DFT results

| Formula | Space group | Functional | Result |
|---|---|---|---|
| C4H10N4O2 | P-1 | HSE06+D3 | theoretical smallest direct gap 6.570 eV |
| KIF6 | R-3m | HSEsol | theoretical smallest direct gap 5.097 eV; median energy of the optical transitions 9.394 eV |